Simulation summary

Q: What does r2SCAN+rVV10 give for C3 I2 O3 Os1 in C2/m?
A: The second-order elastic constant C11 is 17.6 GPa, the second-order elastic constant C12 is 5.9 GPa, the second-order elastic constant C13 is 8.0 GPa, the second-order elastic constant C22 is 21.1 GPa, the second-order elastic constant C23 is 4.6 GPa and the second-order elastic constant C33 is 19.6 GPa.

Q: What does r2SCAN meta-GGA give for Sr5Zn5Ga2 in C2/m?
A: The second-order elastic constant C11 is 45.7 GPa, the second-order elastic constant C12 is 21.5 GPa, the second-order elastic constant C13 is 18.1 GPa, the second-order elastic constant C22 is 64.7 GPa, the second-order elastic constant C23 is 19.9 GPa and the second-order elastic constant C33 is 35.5 GPa.

Task: estimate the r2SCAN meta-GGA result for La2 P1 Pd2 Sb1 in P-6m2.
Answer: second-order elastic constant C11 161 GPa, second-order elastic constant C12 94.8 GPa, second-order elastic constant C13 61.0 GPa, second-order elastic constant C33 112 GPa and second-order elastic constant C44 34.1 GPa

Task: estimate the r2SCAN meta-GGA result for intermetallic ScTiCu4Sn2 in P4/mmm.
Answer: second-order elastic constant C11 195 GPa, second-order elastic constant C12 52.4 GPa, second-order elastic constant C13 102 GPa, second-order elastic constant C33 150 GPa, second-order elastic constant C44 71.9 GPa and second-order elastic constant C66 23.5 GPa